DFT results

CuGa2AsTe2 (space group I-4m2), (001) surface
functional: r2SCAN
surface formation energy: 0.40 J/m2

SrCa2P2 (space group P-3m1), (10-12) surface
functional: r2SCAN
surface formation energy: 0.69 J/m2

Mn5Sn7 (space group I4mm), (301) surface
functional: r2SCAN
surface formation energy: 0.78 J/m2

Cd2InBi5 (space group C2/m), (110) surface
functional: RPBE
remark: perhaps lowered by a distortion
surface formation energy: 0.09 J/m2

ZrTi2Ge (space group Cmcm), (131) surface
functional: r2SCAN
surface formation energy: 1.87 J/m2

LiMgF3 (space group R3c), (11-20) surface
functional: r2SCAN
surface formation energy: 0.87 J/m2

LiZnGe (space group P-6m2), (0001) surface
functional: r2SCAN
surface formation energy: 0.48 J/m2

MgZn2-type Mo2Ni3Si, (11-23) surface
functional: r2SCAN
surface formation energy: 2.99 J/m2

ZrTaTc2 (space group Fm-3m), (111) surface
functional: r2SCAN
surface formation energy: 2.97 J/m2

Pd4PbAs3 (space group Imm2), (101) surface
functional: r2SCAN
surface formation energy: 0.64 J/m2

RbYO2 (space group R-3m), (10-17) surface
functional: r2SCAN+rVV10
surface formation energy: 0.81 J/m2

KCuZrS3 (space group Cmcm), (130) surface
functional: r2SCAN
surface formation energy: 0.41 J/m2

Cu2GaAlTe4 (space group I-4), (101) surface
functional: r2SCAN+rVV10
surface formation energy: 0.55 J/m2

RbGe3NbO9 (space group P-6c2), (10-14) surface
functional: r2SCAN
surface formation energy: 1.10 J/m2

Bi24PtSb7S48 (space group P1), (2-12) surface
functional: r2SCAN+rVV10
surface formation energy: 0.36 J/m2

La2Ni4SnSb3 (space group P-4m2), (100) surface, spin-unpolarized
functional: r2SCAN
surface formation energy: 0.96 J/m2